DFT results

Cu2InScO4 (P-3m1), (11-20) surface, 5.0 Å film by DFT-PBE => surface energy per unit area 0.93 J/m^2
RbLaO2 (No. 166), neutral interstitial oxygen, cell size N_atoms = 28 by DFT-PBEsol => calculated widest gap in the density of states around EF 3.393 eV, calculated E_LUMO − E_HOMO 3.393 eV
ZrSn3Se8 (No. 164), free-standing 2D crystal, 2-layer stack by PBE+D3(BJ) => valence band maximum below the vacuum level 5.98 eV
Sn5C4Ge (Cm), neutral C vacancy (site 1 of 4), 30-atom cell by DFT-r2SCAN => density of states N(E) averaged over approximately EF ± 0.4 eV 0.178 states/eV per atom
In3PAsSb (P3m1), (11-20) surface, 8.9 Å film by PET-MAD-S 1.6+D3(BJ) (machine-learned potential) => surface energy per unit area 0.63 J/m^2
In2GaPAs2 (Cm) by DFT-PBEsol (remark: doubtful: the gap is so narrow that the bands may be crossed or inverted) => calculated bandgap energy 0.11 eV
YTaBr8 (P2) by HSE06@PBE => calculated bandgap energy 2.73 eV
ordered Ca2Si0.5Ge0.5 (No. 123), (101)-oriented surface, t_film = 8.2 Å by DFT-PBEsol => calculated minimum vertical band gap 0.817 eV
α-quartz SiO2, (0001)-oriented surface, t_film = 5.5 Å by DFT (LDA) (remark: doubtful: it includes the strain energy of another functional's geometry) => surface energy per unit area 2.54 J/m^2 [measured: SiO2 (quartz, P3121): mean surface energy 0.78 J/m² (powder)]
Ti3Pt3Ge2Si (No. 119) by DFT-PBE => V/N 17.6 Å³ per atom
HfSeTe (No. 156), free-standing 2D crystal, thickness 1 layer by PBE+D3(BJ) => work function 4.72 eV
γ-TiCu, (001)-oriented surface, t_film = 5.9 Å by DFT-PBE => density of states N(E) averaged over approximately EF ± 0.2 eV 2.384 states/eV per atom
NaNbS2 (P63/mmc), Li substituting for Na, 1 in 8 by revPBE (remark: doubtful: it includes the strain energy of another functional's geometry) => energy of substitution -0.19 eV
ZrGeO4 (No. 22) by DFT-PBEsol => electron band mass 0.60 m₀
In2GaAl2As5 (No. 8), neutral arsenic-site vacancy (next to 3 Al and 1 In), cell size N_atoms = 30 by DFT-PBEsol => average nearest-neighbor outward relaxation at the defect site -0.248 Å, maximum displacement of a host atom from its unrelaxed position 0.944 Å
W3MoSe4Te4 (No. 6), neutral tellurium-site vacancy (site 1 of 4), 24-atom simulation cell, with respect to the elemental phases by rVV10 => formation energy 2.50 eV
Ge2SSe, neutral S-on-Se antisite in a sheet, 32-atom cell by DFT-PBEsol => valence band maximum below the vacuum level 4.78 eV
ordered GeS0.4Te0.6 (No. 8) by HSE06@PBE => calculated minimum vertical band gap 0.720 eV
Ba2ZrNbO6 (No. 123), chlorine replacing oxygen (next to 2 Zr), 8.33% Cl doping by DFT-PBE => density of states N(E) averaged over approximately EF ± 0.4 eV 0.266 states/eV per atom
MoCrB4 (R-3m), P substituting for B (site 4 of 4), 4.17% P by DFT-PBE => lattice parameter along the a axis 3.004 Å, cell parameter along the c axis 40.38 Å, mean distance between the dopant and its 3 nearest neighbours 1.861 Å, change in average atomic volume 2.726 %
Sn4P4I3Br (No. 8) by PBE0@PBE => calculated bandgap energy 1.55 eV
Fe3CoNi3 (No. 44) by DFT-PBEsol => lattice parameter along the a axis 2.463 Å, b-axis length 3.478 Å, cell parameter along the c axis 17.57 Å, D_calc 8.884 g/cm^3, mean NN distance 2.458 Å, shortest interatomic distance 2.447 Å
PtCoO2 (R-3m), (11-20) surface, 4.2 Å film by DFT-PBEsol => density of states N(E) averaged over approximately EF ± 0.2 eV 0.942 states/eV per atom, spin polarization near EF -21.63 %, largest on-site spin moment 1.566 μ_B
HfZrO4 (Pmmn), (100) surface, 7.1 Å film by HSE06@PBE => CBM depth below vacuum 1.59 eV
Ti2SiGeN4O2 (No. 1) by DFT-PBE => heat of formation -1.43 eV/atom
WZrMo2Se8 (No. 25) by DFT-PBE (remark: doubtful: it includes the strain energy of another functional's geometry) => heat of formation -0.70 eV/atom
Sc2AlN3 (No. 139), (001)-oriented surface, t_film = 6.5 Å by DFT-r2SCAN => CBM depth below vacuum 1.93 eV
Ba2PtAuAs2 (P-6m2) by SevenNet-0 (machine-learned potential) (remark: without LO-TO splitting) => maximum zone-center phonon frequency (no LO-TO splitting) 140 cm^-1
AlB3N2P2 (No. 8), (010)-oriented surface, t_film = 7.6 Å by DFT-r2SCAN => valence band maximum below the vacuum level 4.97 eV
fluorite-type SrCl2 (No. 225), (110)-oriented surface, t_film = 17.1 Å by DFT-PBE (remark: doubtful: it includes the strain energy of another functional's geometry) => surface energy per unit area 0.26 J/m^2
KPt2Se3 (R-3m), Ir substituting for Pt (6-fold site), 1 in 8 by PET-OMat-S (machine-learned potential) => energy of substitution 0.66 eV
Li2SbNbO6 (No. 38) by MACE-MPA-0 (machine-learned potential) => heat of formation -2.08 eV/atom